Compound & Space group & Method & Shear modulus of elasticity [GPa] & Elastic modulus [GPa] \\
\hline
Ti5Ir & Cmmm & DFT (r2SCAN) & 52 & 138 \\
Mg2NbN3 & C2/c & DFT (r2SCAN) & 76 & 197 \\
Cs2Te & Fm-3m & r²SCAN+rVV10 & 4 & 10 \\
HfGeSe & P4/nmm & DFT (r2SCAN) & 78 & 191 \\